Computed values

[r²SCAN+rVV10 with HSE06 band edges] HoTl(110) [Pm3̄m]/TiO₂(110) [P4₂/mnm] stack (remark: this method failed a lab check: a barrier's change between two metals on one substrate; 4f levels left out): electron barrier = 0.40 eV, hole barrier = 2.98 eV
[r²SCAN+rVV10] film of LiB₃O₅(100) [Pna2₁] on RhF₃(011̄2) [R3̄c]: work of separation = 1.26 J/m², shortest distance across = 1.84 Å, interface dipole = -2.17 eV
[r²SCAN with HSE06 band edges] Zn on BAs(001) (remark: this method failed a lab check: a barrier's change between two contacts on one III–V crystal; this method failed a lab check: a barrier's change between two nitrides or other such compounds on Si or Ge): electron barrier = 1.36 eV, hole barrier = 0.40 eV
[r²SCAN+rVV10 with HSE06 band edges] NiGe(001) [Pnma]/CaZnF₄(001) [I4₁/a] stack (remark: this method failed a lab check: a barrier's change between two metals on one substrate): electron barrier = 1.61 eV, hole barrier = 6.21 eV
[r²SCAN+rVV10] film of TiN(100) [Fm3̄m] on TiP₂S₆(110) [Fdd2]: shortest distance across = 2.50 Å, interface dipole = -2.31 eV
[r²SCAN+rVV10 with HSE06 band edges] GaAs(111)B [F4̄3m]/CdS(111)A [F4̄3m] heterointerface, lattice match 3 (remark: not checked against measurements): valence offset (film less substrate) = 1.69 eV, conduction offset (film less substrate) = 0.89 eV
[dielectric-dependent PBE0] amorphous In0.9Hf0.1O1.55 on 4H-SiC (remark: a learned potential made the glass): calculated insulator gap = 3.019 eV
[r²SCAN+rVV10] film of NaTlO₂(101̄1) [R3̄m] on CaGe₂O₅(100) [P1̄]: work of separation = 1.75 J/m², shortest distance across = 1.74 Å, interface dipole = -3.04 eV